Crystal  System  Method  Remark  Result
BAs (F-43m) with Ge replacing 1.56% of the B atoms (5.7×10²⁰ cm⁻³)  without spin-orbit coupling, periodic arrangement of neutral dopant atoms, undoped bulk r2SCAN cell dimensions  r²SCAN  not checked against measurements  shift of the valence band edge on doping (aligned at the host's cores) -0.019 eV; spectral weight kept by the valence band edge 99 %; share of the valence band edge on Ge 0.9 %; shift of the conduction band edge on doping (aligned at the host's cores) -0.065 eV; spectral weight kept by the conduction band edge 98 %; share of the conduction band edge on Ge 3.0 %
S-site-doped 2H-MoS₂ (P63/mmc) with an atomic ratio F/(S + F) of 1% (3.7×10²⁰ cm⁻³)  bulk layered, fixed cell of the undoped crystal (r2SCAN+rVV10), periodic neutral dopants, mirror-only m site, SOC excluded  r2SCAN on r2SCAN+rVV10 geometries  not checked against measurements; another form is close in energy, and other methods may prefer it  shift of the valence band edge on doping (aligned at the host's cores) -0.005 eV; spectral weight kept by the valence band edge 98 %; share of the valence band edge on F 0.1 %; spin splitting of the valence band edge (minority minus majority) 0.008 eV; shift of the conduction band edge on doping (aligned at the host's cores) -0.009 eV; spectral weight kept by the conduction band edge 89 %